When YPa2C3 (space group I41/amd) is calculated with r2SCAN, the magnetization M is 0.0 μB per atom. When Hf2BSb (space group P63/mmc, no. 194) is calculated with r2SCAN, the magnetization M is 0.0 μB per atom. We ran r2SCAN on hexagonal epsilon-niobium nitride and found that its magnetization M is 0.0 μB per atom. When Ba2BeSi2O7 (space group P-421m) is calculated with r2SCAN, the magnetization M is 0.0 μB per atom. When PbZn8Sn3O16 (space group P2, no. 3) is calculated with r2SCAN, the magnetization M is 0.0 μB per atom. We ran r2SCAN on Sc5HfN5 (space group C2/m) and found that its magnetization M is 0.0 μB per atom. We ran r2SCAN on ZnGaAlTiN4 (space group Pc, no. 7) and found that its magnetization M is 0.0 μB per atom. We ran r2SCAN on Fe6Be2N (space group Fm-3m) and found that its magnetization M is 0.0 μB per atom. When Li2SrSiO4 (lithium strontium orthosilicate) (space group I-42m, no. 121) is calculated with r2SCAN, the magnetization M is 0.0 μB per atom. When CaGaGeN3 (space group Cc, no. 9) is calculated with r2SCAN, the magnetization M is 0.0 μB per atom. We ran r2SCAN on PrIr4Ga (space group P6/mmm, no. 191) (remark: 4f moments left out) and found that its magnetization M is 0.0 μB per atom. We ran r2SCAN on FeB-type YPt and found that its magnetization M is 0.0 μB per atom. We ran r2SCAN on Sc2HfInB4 (space group P-6m2) and found that its magnetization M is 0.0 μB per atom. We ran r2SCAN on Mo7C3 (space group P63, no. 173) and found that its magnetization M is 0.0 μB per atom.